{"compound": "iridium silicide Ir3Si4", "space_group": "Pnma, no. 62", "method": "r2SCAN", "density [g/cm3]": 11.27, "decomposition energy (negative if stable) [meV/atom]": -2, "E_coh [eV atom⁻¹]": 6.43, "DOS at the Fermi level [per eV per atom]": 0.11, "expt.": "density = 11.36 g/cm³ (Rh3Si4 type, powder, X-ray density)"}
{"compound": "zirconium rhodium nitride Zr4RhN2", "space_group": "I4/mmm, no. 139", "system": "spin-orbit: if heavy", "method": "linear response in r2SCAN", "r2SCAN electron-phonon coupling constant λ including any spin-orbit correction": 1.08}
{"compound": "Hf2AlN MAX phase", "space_group": "P63/mmc", "method": "r2SCAN", "current spin polarisation (positive for majority spin) [%]": 0.00, "lowest plasma frequency ω_p along any direction [eV]": 3.50, "plasma frequency maximized over polarization directions [eV]": 4.70, "ρλ figure of merit [10⁻¹⁶ Ω m²]": 15.9, "ρλ along the best axis [10⁻¹⁶ Ω m²]": 14.3, "product of bulk resistivity and mean free path along the least favourable axis [10⁻¹⁶ Ω m²]": 20.3}
{"compound": "lanthanum magnesium silicide La6Mg23Si", "space_group": "Fm-3m, no. 225", "method": "r2SCAN, Reuss's bound at 300 K", "r2SCAN Reuss-averaged bulk modulus at 300 K [GPa]": 37.5}
{"compound": "intermetallic InPb3Bi(111)", "space_group": "Cm, no. 8", "method": "r2SCAN+rVV10", "surface energy per unit area [J/m²]": 0.5}
{"compound": "Mg2AsI3Br4(0001)", "space_group": "P-3, no. 147", "method": "r2SCAN", "surface energy per unit area [J/m²]": 0.0}
{"compound": "Zr2InN MAX phase", "method": "r2SCAN", "α²F-weighted log-average phonon energy from r2SCAN [meV]": 21.1, "r2SCAN London penetration depth λ_L in the clean limit [nm]": 63, "ξ_clean [nm]": 862, "λ⟨ω²⟩ (r2SCAN) [meV²]": 371}
{"compound": "cesium fluoride CsF3", "space_group": "R-3m, no. 166", "method": "HSE06", "calculated energy gap [eV]": 4.1}
{"compound": "MgAl2SiP4", "space_group": "I-42m, no. 121", "method": "r2SCAN+rVV10", "density [g/cm3]": 2.32, "decomposition energy (negative if stable) [meV/atom]": 8, "E_coh [eV atom⁻¹]": 4.15}
{"compound": "niobium boride Nb3B2", "space_group": "P4/mbm, no. 127", "method": "r2SCAN", "V/N [Å^3/atom]": 13}
{"compound": "manganese titanium nitride MnTiN2", "space_group": "I-42d, no. 122", "system": "(110) face", "method": "r2SCAN", "surface energy per unit area [J/m²]": 2.0}
{"compound": "anti-ThCr2Si2-type La2BiO2(102)", "method": "r2SCAN+rVV10", "surface energy per unit area [J/m²]": 0.9}